1. SrSc2SiO6 [P-1]: r2SCAN enthalpy of formation -3.48 eV per atom
2. RuSnSi2As5 [Pca21]: r2SCAN+rVV10 ρ 5.87 g/cm3, energy relative to the most stable decomposition products 78 meV/atom, cohesive energy 4.06 eV per atom, density of states at the Fermi level 0.11 per eV per atom
3. Mn4Co8Ge3P [#139]: r2SCAN mean atomic volume 11.3 Å³/atom
4. Ta2ON2 [I4/mmm]: r2SCAN ρ 11.72 g/cm3, energy relative to the most stable decomposition products 123 meV/atom, cohesive energy 7.39 eV per atom, density of states at the Fermi level 0.23 per eV per atom